| compound | space group | method | result |
|---|---|---|---|
| Mn6Ni16P7 | Fm-3m | DFT (r2SCAN) | shortest Ni–P distance 2.21 angstrom; shortest Mn–Ni distance 2.56 angstrom |
| HfVIr | Imma | DFT (r2SCAN) | d_NN(V–V) 2.48 angstrom; shortest V–Ir distance 2.57 angstrom; shortest Hf–V distance 2.95 angstrom |
| K4Ce3ZrS8 | R-3m | r2SCAN+rVV10 | shortest Zr–S distance 2.68 angstrom; shortest Ce–S distance 2.85 angstrom; shortest K–S distance 3.14 angstrom |
| K2UCl8 | C2/m | r2SCAN+rVV10 | shortest U–Cl distance 2.45 angstrom; shortest K–Cl distance 3.05 angstrom |
| Li2NiSi3 | P6_3/mmc | DFT (r2SCAN) | shortest Ni–Si distance 2.36 angstrom; shortest Li–Si distance 2.72 angstrom |
| C7H8ClNO6 | P-1 | r2SCAN+rVV10 | shortest H–O distance 0.99 angstrom; shortest H–N distance 1.03 angstrom; shortest C–H distance 1.08 angstrom; shortest C–O distance 1.22 angstrom; d_NN(C–C) 1.38 angstrom; shortest O–Cl distance 1.45 angstrom |
| FeNi | C2/m | DFT (r2SCAN) | d_NN(Fe–Fe) 2.46 angstrom; shortest Fe–Ni distance 2.49 angstrom |
| Pr3Al4Si6 | P-3m1 | DFT (r2SCAN) | d_NN(Si–Si) 2.42 angstrom; shortest Al–Si distance 2.50 angstrom; shortest Pr–Si distance 3.07 angstrom |